First-principles data

With BEEF-vdW on rev-vdW-DF2 geometries, we obtain for an ordered monolayer of the alkyne C12H5F17 (R-C≡CH → RCC* + ½ H2, R = 1H,1H,2H,2H-perfluorodecyl) on pristine (111) facet of Ir (2.62 molecules per nm², 1 per cell) (remark: not checked against measurements) a Φ_bare of 5.72 eV. With optB88-vdW on rev-vdW-DF2 geometries, we obtain for an ordered monolayer of the thiol C11H24OS (R-SH → RS* + ½ H2, R = 11-hydroxyundecyl) on pristine (111) facet of Al (3.63 molecules per nm², 1 per cell) (remark: not checked against measurements; noisy by about 0.05 eV) a Φ_bare of 4.23 eV.